Computed values

Formula & Symmetry & System & Method & Result \\
\hline
Ho$_{2}$Mn$_{2}$O$_{7}$ & #44 & - & r2SCAN+U & volumetric mass density 7.57 g/cc; energy above the convex hull of competing phases 66 meV atom⁻¹ \\
LiMg7GeV15O32 & P1 & - & r2SCAN+U & volume 10.6 Å^3/atom \\
Ba3PtTe2 & Fddd & - & DFT-r2SCAN & magnetization M 0.00 Bohr magnetons per atom \\
Mg$_{16}$Hf$_{15}$CrB$_{64}$ & #191 & - & DFT-r2SCAN & volumetric mass density 6.75 g/cc; energy above the convex hull of competing phases 32 meV atom⁻¹; cohesive energy 6.01 eV atom⁻¹; DOS(E$_{F}$) 0.12 per eV per atom \\
Pd19Ga2Te30Br6 & P-1 & (001) surface & r2SCAN+rVV10 & electron work function 6.06 eV \\
Cu$_{3}$Sc$_{2}$AlO$_{6}$ & #12 & - & DFT-r2SCAN & elastic shear modulus 59 GPa; Young's modulus (Y) 158 GPa \\
Ba$_{2}$Zr$_{6}$N$_{9}$ & #2 & - & DFT-r2SCAN & elastic shear modulus 74 GPa; Young's modulus (Y) 190 GPa \\
Ge$_{2}$Si & #63 & - & DFT-r2SCAN & formation energy 0.02 eV atom⁻¹ \\
(10$\bar{1}$0) Zr$_{30}$BeIn$_{4}$Bi$_{18}$N surface & #157 & - & DFT-PBEsol & γ$_{surf}$ 1.09 J/m² \\
Al$_{2}$PI$_{2}$Br & #122 & - & DFT-r2SCAN & volume 31.5 Å^3/atom \\
B1 scandium phosphide & - & point defect H$_{\mathrm{i}}$ & r2SCAN+rVV10 & binding energy of an extra hydrogen atom to the host lattice -0.73 eV; excess volume of the cell with one added H atom over the pristine cell 1.2 Å3; Δμ$_{tot}$ of the cell upon incorporation of a single H atom 0.00 μ_B \\
Y$_{2}$HfN$_{2}$ & #164 & - & DFT-r2SCAN & magnetization M 0.00 Bohr magnetons per atom \\